| Crystal | System | Theory | Remark | Adsorbate–surface F–Zr bond length [Å] | Δz above the uppermost heavy atom of the adsorbate-free surface [Å] |
|---|---|---|---|---|---|
| bare m-ZrO2(-111) surface | F atom (bonded to Zr of the surface) of reacted WF6 (split into F5W (on O and Zr) and F (on Zr)), adsorption density 0.75 nm⁻² | r2SCAN+rVV10 | other products may be lower | 1.90 | 1.0 |